According to r2SCAN meta-GGA, lithium silver oxide (LiAg₃O₂) in Pn3̄m, #224 (remark: doubtful: the cell and its end members may not have kept one structure) has an energy of mixing from Li2O and Ag2O in the Fm-3m structure of 140.1 meV/atom.
According to RPA@r2SCAN, lithium silver oxide (LiAgO) in F4̄3m, #216 has an energy of mixing from Li2O and Ag2O in the Fm-3m structure of 224.8 meV/atom.
At the MS-PBEl level, lithium silver oxide (Li₇AgO₄) in P4̄3m, #215 (remark: doubtful: the cell and its end members may not have kept one structure) shows an energy of mixing from Li2O and Ag2O in the Fm-3m structure of 82.66 meV/atom.